DFT results

At the r2SCAN meta-GGA level, Ni2Ti2La (I4/mmm) shows an E_form of -0.21 eV/atom.
At the r2SCAN meta-GGA level, TiSiSe (P4/nmm) shows an E_form of -0.94 eV/atom.
At the r2SCAN+U level, V4Pu3SrO16 (P-4m2) shows an E_form of -3.00 eV/atom.
At the r2SCAN meta-GGA level, SnLi2Rb2O4 (C2/m) shows an E_form of -1.83 eV/atom.
At the r2SCAN meta-GGA level, Cu7P12S9Cl7 (P63mc) shows an E_form of -0.43 eV/atom.
At the r2SCAN+rVV10 level, Mo2Sb2O11 (R-3m) shows an E_form of -1.74 eV/atom.
According to r2SCAN meta-GGA, Np2CuLiO2Se2 (P-4m2) has an E_form of -2.19 eV/atom.
According to r2SCAN+rVV10, GdPuH2I4 (P-6m2) has an E_form of -1.30 eV/atom.